Bi3ScO6 (R-3), (10-10) surface plane by DFT-r2SCAN → surface energy 0.4 J/m²
Y2Fe3Al (R-3m), (0001) surface plane by DFT-r2SCAN → surface energy 1.5 J/m²
Sr3Mg2In9 (Immm), (011) surface plane by DFT-r2SCAN → surface energy 0.6 J/m²
Sc3N2 (C2/m), (100) surface by DFT-r2SCAN → surface energy 1.2 J/m²
ZrSbH (P-6m2), (11-22) surface by DFT-r2SCAN → surface energy 1.3 J/m²
Sr4Ir6O19 (I23), (211) surface plane by DFT-PBEsol → surface energy 1.2 J/m²
Ti2V2C3 (C2/m), (31-1) surface by DFT-r2SCAN → surface energy 2.1 J/m²
YPt2Sn (P63/mmc), (21-30) surface plane by r²SCAN+rVV10 → surface energy 1.7 J/m²
CaCu3Al2 (P6/mmm), (11-20) surface by DFT-r2SCAN → surface energy 1.3 J/m²
G-phase Zr6Ni7Al16, (111) surface plane, non-spin-polarized by DFT-r2SCAN → surface energy 1.9 J/m²
PbHfO3 (I4/m), (120) surface plane by DFT-r2SCAN → surface energy 0.4 J/m²
Cu3AsS4 (P-43m), (331) surface plane by DFT-r2SCAN → surface energy 0.3 J/m²
hexagonal FeInO3 (P63/mmc), (11-20) surface plane by r²SCAN+U → surface energy 1.4 J/m²
ZrTi7Nb8Sb8O48 (P1), (011) surface plane by DFT-r2SCAN → surface energy 0.9 J/m²
CrP3O9 (Cc), (110) surface plane by r²SCAN+U+rVV10 (remark: may be polar) → surface energy 1.3 J/m²
Hf6PtBi2 (P-62m), (11-21) surface plane by DFT-r2SCAN → surface energy 1.5 J/m²